an N vacancy in a stack of amorphous HfO2 between TaN(001) electrodes, 4.5 Å inside the electrode from interface 1, at a site bonded to 6 Ta, 8.0×10¹³ per cm²
functional: LAK
remark: one site in one model; only its sign was checked against measurements
ΔΦB,n (> 0 when the effective work function increases): -0.01 eV

F_O in an amorphous-ZrO2 stack between TiN(001) electrodes carrying 5.2×10¹⁴ additional O per cm², 1.9 Å from the terminating plane of the electrode at interface 1, local bonding 1 Ti + 2 Zr, density per area 8.6×10¹³ cm⁻²
functional: LAK
remark: one site in one model; only its sign was checked against measurements
ΔΦB,n (> 0 when the effective work function increases): -0.14 eV

Al_N in the TiN(111)–m-HfO2(001)–TiN(111) capacitor stack, site in the electrode's interface layer (interface 1), CN(Ti) = 6, 6.3×10¹³ cm⁻²
functional: HSE06
remark: one site in one model; the defect moves or rebonds away from this site; only its sign was checked against measurements
ΔΦB,n (> 0 when the effective work function increases): 0.06 eV

F_O in an amorphous-SiO2 stack between TaN(001) electrodes carrying 4.0×10¹⁴ additional O per cm², 2.5 Å from the terminating plane of the electrode at interface 1, local bonding 1 Si + 1 Ta, density per area 8.0×10¹³ cm⁻²
functional: r2SCAN
remark: one site in one model; only its sign was checked against measurements
ΔΦB,n (> 0 when the effective work function increases): -0.32 eV

H interstitial in a W(110)/monoclinic HfO2(010)/W(110) stack, in the electrode, 3.8 Å from interface 1, 9.4×10¹³ cm⁻²
functional: r2SCAN
remark: one site in one model; only its sign was checked against measurements
ΔΦB,n (> 0 when the effective work function increases): -0.02 eV

interstitial C in a stack of amorphous Al2O3 between Mo(110) electrodes with 6.2 more O per nm², defect density = 8.9×10¹³ cm⁻², located in the electrode's outer plane at interface 1
functional: r2SCAN
remark: one site in one model; only its sign was checked against measurements
ΔΦB,n (> 0 when the effective work function increases): 0.18 eV

H_O substitutional defect in an Ru(0001)/amorphous Al2O3/Ru(0001) metal-insulator-metal stack, 1.1 Å from the terminating plane of the electrode at interface 1, local bonding 2 Al + 1 Ru, density per area 10.5×10¹³ cm⁻²
functional: HSE06
remark: one site in one model; the defect moves or rebonds away from this site; run without spin; only its sign was checked against measurements
ΔΦB,n (> 0 when the effective work function increases): -0.52 eV

O vacancy in a stack of orthorhombic Hf0.5Zr0.5O2 between TiN(111) electrodes, orthorhombic Hf0.5Zr0.5O2 side of interface 1, 4.4 Å from the outer electrode plane, site with 2 Hf and 1 Zr nearest neighbors, sheet density 6.3×10¹³ cm⁻²
functional: LAK
remark: one site in one model; another form of the defect shifts it differently; the oxide holds a little charge at the Fermi level; only its sign was checked against measurements
ΔΦB,n (> 0 when the effective work function increases): 0.04 eV